Within r2SCAN+rVV10, Fr2CrSe2 (Ibam) is found to have a shortest Cr–Se bond length of 2.53 Å and a shortest Fr–Se bond length of 3.70 Å.
Within r²SCAN, Ac3Si2O7Cl3 (P21) is found to have a shortest Si–O bond length of 1.60 Å, a shortest Ac–O bond length of 2.42 Å and a shortest Ac–Cl bond length of 3.01 Å.
ZrTa5Ru6 (P2/m) was studied in r²SCAN, where its shortest Ta–Ru bond length equals 2.66 Å and its shortest Zr–Ru bond length equals 2.69 Å.
tetragonal AuHfN (#139) was studied in r²SCAN, where its shortest Hf–N bond length equals 2.12 Å and its shortest Au–Au bond length equals 2.73 Å.
trigonal Ba3SrPt2O9 (#164) was studied in r²SCAN, where its shortest Pt–O bond length equals 1.92 Å, its shortest Sr–O bond length equals 2.34 Å and its shortest Ba–O bond length equals 2.91 Å.
Within r²SCAN, orthorhombic Ba3Ag9Ga2 (#71) is found to have a shortest Ag–Ga bond length of 2.68 Å, a shortest Ag–Ag bond length of 2.78 Å and a shortest Ba–Ag bond length of 3.32 Å.
Within r²SCAN, monoclinic CuSnF5 (#15) is found to have a shortest Cu–F bond length of 1.94 Å and a shortest Sn–F bond length of 1.96 Å.
Within r²SCAN, tetragonal Nb6CrRh (#139) is found to have a shortest Nb–Cr bond length of 2.76 Å, a shortest Nb–Rh bond length of 2.76 Å and a shortest Nb–Nb bond length of 2.80 Å.
MgZr2Zn6 (P6/mmm) was studied in r²SCAN, where its shortest Zn–Zn bond length equals 2.49 Å, its shortest Mg–Zn bond length equals 2.95 Å and its shortest Zr–Zn bond length equals 2.95 Å.
monoclinic GeTeSe (#12) was studied in r2SCAN+rVV10, where its shortest Ge–Se bond length equals 2.41 Å and its shortest Ge–Te bond length equals 2.62 Å.
tetragonal DyAgSe2 (#109) was studied in r²SCAN, where its shortest Dy–Se bond length equals 2.83 Å and its shortest Ag–Se bond length equals 2.84 Å.
tetragonal LaScCu2As4 (#99) was studied in r²SCAN, where its shortest Cu–As bond length equals 2.48 Å, its shortest As–As bond length equals 2.75 Å, its shortest Sc–As bond length equals 2.90 Å and its shortest La–As bond length equals 3.03 Å.